Crystal; Functional; Result
B2 TbMg(110)/rhombohedral CdCl2(0001); r2SCAN+rVV10; "shortest interfacial contact distance 2.50 Å; interface dipole -0.564 eV"
cubic NaF(100)/rhombohedral NaScO2(0001), lattice match 2; r2SCAN+rVV10; "work per unit area to separate the interface into two free surfaces 0.564 J m⁻²; shortest interfacial contact distance 2.09 Å; interface dipole 1.66 eV"